DFT results

DFT (r2SCAN) gives a neutral barium-site vacancy (8-fold site) in ordered Ba1.5Ca0.5Mg in P4/mmm, No. 123 (supercell of 24 atoms) a density of electronic states g(E) within roughly 0.4 eV on either side of the Fermi level of 1.166 states/eV per atom.
r²SCAN+SOC predicts that a neutral carbon interstitial defect in Pd2ZrP2 in P-3m1, No. 164 (supercell of 30 atoms) has a density of electronic states g(E) within roughly 0.4 eV on either side of the Fermi level of 0.502 states/eV per atom.
vdW-DF-C09 predicts that In2AuAg2Sb2 in P-1, No. 2 has a density of electronic states g(E) within roughly 0.4 eV on either side of the Fermi level of 0.350 states/eV per atom.
HSE12 gives platinum on the iron site (site 2 of 4) in GaFe8Sc3 in R3m, No. 160 (dopant: Pt, 12.5%) a density of electronic states g(E) within roughly 0.4 eV on either side of the Fermi level of 0.330 states/eV per atom, an electron spin polarization in an energy window around E_F of -13.04 %, a total spin moment m_s of the cell of 18.09 μB and a largest on-site spin moment of 3.215 μB.
HISS gives La3CaSe4 in Pm-3m, No. 221 a density of electronic states g(E) within roughly 0.4 eV on either side of the Fermi level of 0.407 states/eV per atom.
hybrid DFT (HSE06) gives mercury on the zinc site (next to 4 Hf, 4 Y and 3 Zn) in Zn2Hf3Y2 in R3m, No. 160 (site fraction 1/8) a density of electronic states g(E) within roughly 0.4 eV on either side of the Fermi level of 0.548 states/eV per atom.
DFT (LDA) gives MnCsAs in P4/nmm, No. 129 (remark: doubtful: this method may have relaxed the cell to another structure than the given one) a density of electronic states g(E) within roughly 0.4 eV on either side of the Fermi level of 0.548 states/eV per atom.
DFT (r2SCAN) predicts that a neutral cobalt-site vacancy (next to 8 Co, 2 Nb and 2 Ti) in Co9NbTaTi in Amm2, No. 38 (supercell of 24 atoms) has a density of electronic states g(E) within roughly 0.4 eV on either side of the Fermi level of 0.681 states/eV per atom, an electron spin polarization in an energy window around E_F of -76.91 %, a total spin moment m_s of the cell of 11.74 μB and a largest on-site spin moment of 1.382 μB.
MS-B86bl gives Pt3ZrMg2 in P4/mmm, No. 123 a density of electronic states g(E) within roughly 0.4 eV on either side of the Fermi level of 0.476 states/eV per atom.
DFT-PBEsol gives cobalt on the palladium site in PdV2 in Fd-3m, No. 227 (site fraction 1/8) a density of electronic states g(E) within roughly 0.4 eV on either side of the Fermi level of 0.957 states/eV per atom, an electron spin polarization in an energy window around E_F of 0.23 % and a largest on-site spin moment of 0.918 μB.
hybrid DFT (HSE06) gives NbZr5C5 in C2/m, No. 12 a density of electronic states g(E) within roughly 0.4 eV on either side of the Fermi level of 0.262 states/eV per atom.
DFT-PBEsol predicts that phosphorus on the carbon site in orthorhombic W2C (site fraction 1/8) has a density of electronic states g(E) within roughly 0.4 eV on either side of the Fermi level of 0.512 states/eV per atom.
DFT-PBEsol predicts that sodium on the magnesium site in BiAuMgTe3 in P21/m, No. 11 (site fraction 1/4) has a density of electronic states g(E) within roughly 0.4 eV on either side of the Fermi level of 0.113 states/eV per atom.
DFT-PBEsol gives V3TiC2P2 in P3m1, No. 156 (remark: doubtful: the average over energy may be far from the value at the Fermi level itself, and can even change the other way) a density of electronic states g(E) within roughly 0.4 eV on either side of the Fermi level of 0.385 states/eV per atom.
DFT (r2SCAN) predicts that gallium on the indium site (site 2 of 3) in In4Zn3AgBa2 in C222, No. 21 (site fraction 1/12) has a density of electronic states g(E) within roughly 0.4 eV on either side of the Fermi level of 0.496 states/eV per atom.
rev-vdW-DF2 predicts that ordered PtS0.25Se1.25Te0.5 in P3m1, No. 156 has a density of electronic states g(E) within roughly 0.4 eV on either side of the Fermi level of 0.313 states/eV per atom.